First-principles data

SrIrO3 (space group #63) by HSE06 hybrid DFT => sizes of the largest moments within atomic spheres (Ir) 0.48 μB, sizes of the largest moments within atomic spheres (O) 0.16 μB
Rh4IrCu (space group C2/m) by r2SCAN meta-GGA => calculated band gap with spin-orbit coupling 0.00 eV
TaNiRhCu (space group #119) by r2SCAN meta-GGA => plasma frequency 4.77 eV, rms Fermi velocity 5.09 ×10⁵ m/s, resistivity times mean free path 11.5 ×10⁻¹⁶ Ω m², lowest plasma frequency 4.12 eV, highest plasma frequency 5.85 eV, resistivity times mean free path along best axis 7.84 ×10⁻¹⁶ Ω m²
HgPuV2O8 (space group C2/m) by r2SCAN+U => formation energy -2.32 eV/atom